Task: estimate the r2SCAN+rVV10 result for Nd2O2(O2) (space group C2/m) (remark: 4f moments left out).
Answer: net magnetic moment μ 0.00 μ_B/atom

Q: What does PBEsol+DMFT at 600 K with no U on the anions, paramagnetic, at long wavelengths give for BaCo(PO4)F (space group P212121)?
A: The n(ω→0) from DMFT is 1.77.

Task: estimate the r2SCAN+rVV10 result for LiSr2ReN4 (space group P21/m).
Answer: average volume per atom 14.7 A^3/atom

Q: What does r2SCAN+rVV10 give for a (110)-oriented surface of SrAu2Sb2 (space group P21/m)?
A: The surface energy σ is 0.65 J/m².

Q: What does r²SCAN give for a (301)-oriented surface of Fe5Al2B (space group I4/mcm) (remark: perhaps lowered by a distortion)?
A: The surface energy σ is 1.89 J/m².

Q: What does HSE give for Cu2ZnSiSe2S2 (space group C2)?
A: The enthalpy of formation is -0.62 eV atom⁻¹.

Q: What does HSEsol give for MoOF3 (space group P21/c)?
A: The theoretical energy band gap is 3.10 eV.

Q: What does GGA-PBEsol give for W2C (space group P-31m)?
A: The net magnetic moment μ is 0.00 μ_B/atom.

Task: estimate the r2SCAN+rVV10 result for Ho3AlS6 (space group Cmc21).
Answer: enthalpy of formation -2.15 eV atom⁻¹

Q: What does r²SCAN give for a (01-15)-oriented surface of Pr3Rh7Pd2 (space group R-3m)?
A: The surface energy σ is 1.77 J/m².

Q: What does GGA-PBEsol give for Zr2SeS2 (space group C2/m)?
A: The theoretical energy band gap is 0.00 eV.

Task: estimate the G0W0@r2SCAN result for MgZn4Te5 (space group I-4).
Answer: theoretical G₀W₀ quasiparticle gap to which the spectrum is aligned 2.84 eV and theoretical G0W0 band gap 2.84 eV

Task: estimate the r2SCAN's bands fitted to HSE06's (with spin-orbit coupling) result for CdZn2Te3 (space group Imm2) (temperature: 900, bands: hse06, carriers: holes, doping: 19).
Answer: SOC-included HSE06 gap of the input bands 1.69 eV

Q: What does r²SCAN give for Fe4Ni5Zn (space group P4/mmm) (remark: the magnetic order is undecided)?
A: The largest local moment is 2.99 μB, the saturation magnetization is 1.49 T, the absolute spin polarisation at the Fermi level is 50 % and the min(E_non-FM) − EFM is 2 meV per magnetic atom.

Task: estimate the r2SCAN+U result for VB2O4 (space group C2/c).
Answer: largest local moment 2.18 μB, saturation magnetization 0.00 T and min(E_non-FM) − EFM -231 meV per magnetic atom

Task: estimate the r²SCAN result for a (110)-oriented surface of Os3Ge7 (space group Im-3m).
Answer: vacuum work function 4.59 eV

Q: What does perturbation theory (r2SCAN) give for CsSO2F (space group Pnma)?
A: The high-frequency dielectric constant used as input to AMSET is 2.3.

Task: estimate the r²SCAN result for ZnSc6S4 (space group Cmcm).
Answer: shear modulus 53 GPa and Young's modulus (Y) 134 GPa

Q: What does r2SCAN+rVV10 give for Sc7In3 (space group Cmmm)?
A: The compression modulus is 67 GPa.

Q: What does r²SCAN give for a (101)-oriented surface of Y4Ge2N (space group I4/mmm)?
A: The vacuum work function is 2.46 eV.

Q: What does HSE give for Ba2Ta2O7 (space group Cmcm)?
A: The theoretical direct gap Eg^dir is 4.35 eV.

Task: estimate the r²SCAN result for Ag2SnTe2S (space group Cc).
Answer: average volume per atom 30.0 A^3/atom

Task: estimate the the bands' velocities (r2SCAN, with PBEsol's spin-orbit correction) result for TiNiIr2 (space group P4/mmm).
Answer: r2SCAN plasma energy including any spin-orbit correction 4.96 eV

Q: What does r²SCAN give for a (100)-oriented surface of Li2Ca2Ta3O10 (space group I4/mmm)?
A: The vacuum work function is 2.07 eV.